With r2SCAN meta-GGA, we obtain for the (111) surface of ErIrBe4 [F-43m] (remark: may be polar) a surface energy per unit area of 1.95 J m-2.

Calculations on the BaHfSe3 (10-10) surface [P6_3/mmc, #194] with r2SCAN+U (remark: perhaps lowered by a distortion) yield a surface energy per unit area of 0.44 J m-2.